{"formula": "Sc3NO3", "sg": "P21/m", "case": "F substituting for O (site 3 of 3), 1 in 12", "xc": "vdW-DF3-opt1", "calculated widest gap near the Fermi level [eV]": 1.341, "calculated gap between filled and empty levels [eV]": 0.000}
{"formula": "alpha-PbO2", "sg": "Pbcn", "case": "H substituting for O, 1 in 16", "xc": "optB86b-vdW", "calculated widest gap near the Fermi level [eV]": 0.292, "calculated gap between filled and empty levels [eV]": 0.000, "measured": "undoped PbO2 (β, P42/mnm): optical gap = 1.7 eV"}